LDA gives InPd2Zn(110) surface (space group No. 225) (4.4 Å thick) a calculated Eg of 0.00 eV.
HSE12s predicts that AgIn5Sb(100) surface (space group No. 107) (8.2 Å thick) has a calculated Eg of 0.00 eV.